{"formula": "LaOH", "sg": "R-3m", "case": "(11-20) face, thickness t = 6.0 Å", "xc": "r2SCAN", "E_vac − E_CBM [eV]": 1.04}
{"formula": "Ag4TeSe5", "sg": "I4/m", "case": "S(Se) center (next to 5 Ag and 1 Te), on 1 of 15 sublattice sites", "xc": "PET-OMat-S (machine-learned potential)", "substitution energy E_sub [eV]": 0.08}
{"formula": "L12 PtNi3", "sg": "Pm-3m", "case": "(111) surface, 8.3 Å film", "xc": "LDA", "electronic density of states near the Fermi level (within about 0.2 eV) [states/eV per atom]": 1.770, "spin polarization near the Fermi level [%]": -59.48, "maximum local spin moment [Bohr magnetons]": 0.672, "magnetocrystalline anisotropy K per atom (K > 0 for an easy axis) [meV per atom]": 0.125, "MCA energy per film area (positive: easy axis, negative: easy plane) [mJ/m²]": 1.460, "μ_orb of the most magnetic element [Bohr magnetons]": 0.021}
{"formula": "MgCd2HgSe4", "sg": "Pmm2", "xc": "HSE06", "calculated widest band gap in the vicinity of the Fermi level [eV]": 1.399, "calculated energy of the lowest unoccupied state relative to the highest occupied state [eV]": 1.399}